Computed values

Crystal & Space group & System & Functional & Remark & net magnetic moment of the simulation cell (spin only) [μB] \\
\hline
La3CuO6 & Cmc21 & La_i^0, 40-atom cell & PBEsol & doubtful: two programs disagree under PBEsol & 1 \\